First-principles data

- tetragonal CrFe2ZnN in P4/mmm, #123: MACE-MPA-0 (machine-learned potential) lowest zone-center optical phonon frequency (negative if imaginary) 109.0 cm^-1
- trigonal CoPdSn2 in P-3m1, #164: GGA-PBEsol lowest zone-center optical phonon frequency (negative if imaginary) 141.5 cm^-1, basal-plane ρe-ph at 300 K 7.873 μΩ·cm, phonon-limited resistivity along the c axis at 300 K 27.91 μΩ·cm, dimensionless electron–phonon coupling λel-ph 0.324, mean free path of electrons at 300 K 9.448 nm
- orthorhombic MgCd2Zn2Se5 in Imm2, #44: r²SCAN lowest zone-center optical phonon frequency (negative if imaginary) 35.20 cm^-1
- tetragonal CaRu2BGe2 in P4/mmm, #123: PET-OMAD-S (machine-learned potential) lowest zone-center optical phonon frequency (negative if imaginary) 113.2 cm^-1